Simulation summary

Calculations on Re substituting for In in free-standing monolayer InSe with rev-vdW-DF2 yield a lowest-energy charge state for a mid-gap Fermi level of 0.00 e.
With HSE, we obtain for As incorporated on the F sublattice in trigonal yttrium oxyfluoride (each chemical potential set to the energy per atom of the pure element) (remark: not checked against measurements) a defect charge state q (EF at midgap) of 2 e and a ΔEf(q = +4) with the Fermi energy at the VBM of -2.35 eV.